Computed values

With HSE06 with spin-orbit coupling where it matters, at 300 K, we obtain for Sc₃Al₃C₂O₅ (P6₃/mmc, No. 194) an electron density-of-states effective mass (HSE06) of 2.08 m₀. With r2SCAN, we obtain for Fe₉Ga₂Ge₃Te₈ (P3m1, No. 156) a ρ of 6.38 g/cm^3, an energy above the lowest-energy combination of other phases of 59 meV/atom, a crystal binding energy relative to isolated atoms of 3.63 eV atom⁻¹ and a DOS at the Fermi level of 0.41 per eV per atom. With r2SCAN, we obtain for Y₂Co₃Al₉ (Cmcm, No. 63) a ρ of 4.57 g/cm^3, an energy above the lowest-energy combination of other phases of -5 meV/atom, a crystal binding energy relative to isolated atoms of 4.44 eV atom⁻¹ and a DOS at the Fermi level of 0.41 per eV per atom. With r2SCAN, we obtain for CsNaHg2F6 (Pmc21) a formation enthalpy of -2.12 eV atom⁻¹. With r2SCAN, of the electrons alone, at long wavelengths, we obtain for Sr₃SiO (Pnma, No. 62) a birefringence of 0.017 and a refractive index of 3.325. Calculations on Sr3Bi2O (Pbam) (temperature: 300, bands: hse06) with Boltzmann transport with scattering in proportion to the density of states (r2SCAN's bands fitted to HSE06's, with spin-orbit coupling) yield an undoped Seebeck coefficient at 300 K (scattering rate proportional to the DOS) of 136 μV/K. With HSE06, we obtain for GePS (Pnma, No. 62) (temperature: 300) a lattice contribution to the thermal conductivity at 300 K, maximum over all directions (Boltzmann transport, HSE06) of 29.42 W/m-K, an isotopically pure mean κL at 300 K (HSE06, BTE) of 14.05 W/m-K, a 4ph share of the total scattering rate of heat-carrying phonons at 300 K (HSE06 phonon BTE) of 10.2 %, a cutoff MFP giving half of the total lattice thermal conductivity at 300 K by the BTE with the HSE06 hybrid functional of 51.8 nm, an a-axis lattice thermal conductivity at 300 K (BTE, HSE06) of 5.76 W/m-K and a κ_lat along the b axis at 300 K from the phonon Boltzmann equation in HSE06 of 29.42 W/m-K. With r2SCAN+rVV10, we obtain for LaSc2Te4 (Cmcm) a net spin moment of 0.00 Bohr magnetons per atom. With PBEsol, with HSE06's band energies, we obtain for BeSiAs₂ (Pmc2₁, No. 26) (carriers: holes) a hole mobility along the highest-mobility axis (full matrix elements) of 1600 cm²/Vs, a μ(m*_DOS/m0)^(3/2) for holes of 270 cm²/Vs, a hole transport lifetime τtr of 280 fs, a p-type Seebeck coefficient magnitude predicted by that model for 10¹⁸ carriers/cm³ of 310 μV/K, a ρ_acoustic/ρ_total for holes, to the nearest 5% of 15 % and a hole DOS effective mass from the HSE06 band structure of 0.36 m₀. Calculations on lithia (Fm3̄m, No. 225) with r2SCAN, from the elastic constants yield a polycrystalline longitudinal sound velocity of 9.53 km s⁻¹, a polycrystalline transverse sound velocity of 6.05 km s⁻¹ and an elastic Debye temperature of 987 K. Calculations on PrNi₁₂B₆ (Cmc2₁, No. 36) with r2SCAN yield a formation enthalpy of -0.40 eV atom⁻¹. Calculations on MgZnSiO₄ (Pnma, No. 62) with r2SCAN yield a formation enthalpy of -2.65 eV atom⁻¹.